Calculated properties

According to r²SCAN+rVV10, a (101)-oriented FeRh5Ga4 surface [P4/mmm, No. 123] (11.7-Å-thick slab) has an electron work function of 4.23 eV.
At the PBEsol level, TiAl3Cu [Cm, No. 8] shows an E_f of -0.18 eV per atom.